Simulation summary

We ran DFT-r2SCAN on a free-standing (001) slab, 2.95 nm thick, of NbAs (niobium arsenide) in I4₁md, No. 109 (asymmetric slab of 20 atomic layers, ordered H adlayer (8.3 atoms/nm²) on the Nb-terminated top surface, 300 K, transport along the lower-conductivity in-plane <100> direction) (remark: not checked against measurements; magnetic here, unlike the bulk, perhaps spuriously; its moments are unsure; functionals differ widely on its moments; not relaxed again in its lowest spin state; another spin state competes) and found that its ballistic-limit G/W is 5.84 G₀/nm, its ballistic Landauer conductance per cross-sectional area G/A is 0.154 ×10¹⁵ S/m², its ballistic conductance per unit area relative to bulk is 3.04, its ratio of electrical conductivity to that of the bulk for a common constant relaxation time is 2.24, its percentage of ballistic conductance carried by majority-spin electrons is 45 % and its fraction of the adsorbate-free film's ballistic conductance along the same lattice direction is 0.910. When COOH on the Ru(0001) surface at a 2,3-dimethyl-1,3-butadiene precoverage of 1.3 molecules nm⁻² (1.59 nm² cell, dmbd: 2,3-dimethylbutadiene) is calculated with r²SCAN+rVV10//rev-vdW-DF2 (remark: the same calculation in rev-vdW-DF2 missed its lab check on clean surfaces; the clean surface's cell may differ in width), the ΔE_ads relative to the clean surface (positive = weaker adsorption) is -0.26 eV. We ran PBE0-D3(BJ)/SMD//B3LYP-D4 on Si-N scission by HO₂⁻(aq) (no O-O scission in the anion, SiCN modeled as the cluster Si(CH₃)₃-NHSiH₃) (3 additional explicit water molecules, 1 M etchant, direct pathway without adduct formation) (remark: this method missed its lab check; the change with temperature is unreliable; ωB97M-V's Si-N barriers are far below those from measured etch rates) and found that its common logarithm of the transition-state theory (TST) rate per bond per second in 1 molar etchant at 80 °C is -1.3. When tellurium-doped AlP (F-43m) with a dopant concentration of 3.8×10²⁰ atoms/cm³ (1.56% of the phosphorus replaced) (non-SOC calculation, ordered array of neutral impurities, host at its undoped r2SCAN lattice constants) is calculated with TASK on r²SCAN geometries (remark: not checked against measurements), the dopant-induced shift of the lowest CBM sublevel is -0.158 eV, the unfolding weight of the lowest-energy CBM sublevel is 33 %, the ΔE of the second-lowest split CBM level (doped minus undoped) is -0.004 eV and the spectral weight of the second-lowest level of the split conduction band edge is 66 %. When Y on Al's site next to Zn on Al's site in α-Al2O3 in R-3c (charge +2, spin 3/2, about C1 symmetry, nucleus: O with 2 Al at 1.89 to 1.90 Å, 1 Zn at 2.05 Å and 1 Y at 2.12 Å, 2.61 Å from the atom with the most spin) is calculated with DFT-HSE06 (remark: the ground state is unsure; the sign means little, as η is near 1), the ¹⁷O CQ is 3.42 MHz and the quadrupole asymmetry parameter is 0.96. We ran DFT-r2SCAN on an O atom (bonded to 4 In; 3.09 Å from the defect) at an O vacancy holding two H (charge 0; as two H on metals; the missing O was bonded to 2 In and 1 Ga; nearest metals Ga at 1.7 Å, In at 2.2 Å, In at 2.2 Å, In at 3.6 Å and Ga at 3.7 Å) in amorphous indium-gallium oxide (1:1 In:Ga) (remark: such values missed their lab check; a learned potential made the glass) and found that its electric quadrupole coupling constant C_Q of the O-17 nucleus is -2.05 MHz and its η (EFG) is 0.41. We ran RPBE on an O vacancy near the interface of amorphous HfO2 on amorphous SiO2 (model 2) (0.3 Å into the amorphous HfO2 from interface 1, total charge 0, reaction: the O vacancy + H2 → 2 H on its cations) (remark: one path at one site in one model; the H2 is bound to the site; may include a change elsewhere in the stack; a doubtful saddle; no saddle lies above both ends; not checked against measurements) and found that its energy of the transition state with respect to the neutral site plus free H₂ is 1.24 eV. When one potassium atom on free-standing monolayer 1H-MoSe₂ with a vacancy of one molybdenum and all its six selenium neighbours is calculated with r²SCAN+rVV10 (remark: not checked against measurements; the empty opening is metastable; leaving the opening costs more), the penetration barrier through the sheet from the landing site is 0.97 eV. We ran DFT-r2SCAN on the Ba_Ta defect in Aurivillius-phase Ta₂Bi₂SrO₉ in Cmc2₁, No. 36 and found that its Q_Bader(Ba), q = +1 is 1.59 e, its Q_Bader(Ba), q = -1 is 1.55 e and its Q_Bader(Ba), q = -3 is 1.54 e. When the Mg_Si–Si_N center in β-Si₃N₄ (N site type: 3 × Si at mean 1.74 Å, spin polarization 1 μB at q = -2 and 0 μB at q = -3) is calculated with DD-r²SCAN (remark: the pair isn't bound at some charges; such barriers missed their lab check, and real ones can be far lower), the classical thermal barrier for electron capture from the 1D configuration-coordinate model, starting charge state -2 is 0.30 eV and the Eb (Marcus), electron capture, q = -2 is 0.15 eV. We ran DFT-r2SCAN on wurtzite AlN alloyed with Li and Si at 4.17% and 8.33% of the cation sites, respectively (zero external stress, single Al₄₂Si₄Li₂N₄₈ SQS cell, concerted ferroelectric switching via layered hexagonal geometry) (remark: the same calculation in r2SCAN+rVV10 missed its lab check; real films switch at far lower fields) and found that its intrinsic coercive field from the maximum slope of the switching path, forward is 32.6 MV/cm and its intrinsic coercive field for backward switching, from the steepest slope of the energy path is 32.9 MV/cm. When a Zn atom (bonded to 4 O; 3.37 Å from the defect) at interstitial H (charge +1; as a hydroxyl; nearest metals Zn at 2.4 Å, In at 2.5 Å, Zn at 2.5 Å, In at 2.6 Å and Zn at 3.0 Å) in amorphous indium-zinc oxide (1:3 In:Zn) is calculated with DFT-r2SCAN (remark: not checked against measurements; a learned potential made the glass; without the cell's charged background, about 0.2 eV higher per unit of positive charge; with the core hole its sign may differ), the initial-state Zn 1s core-level binding energy shift relative to the Zn average in the defect-free film is 0.47 eV and the defect-induced initial-state shift in the Zn 1s binding energy of the same atom is 0.01 eV.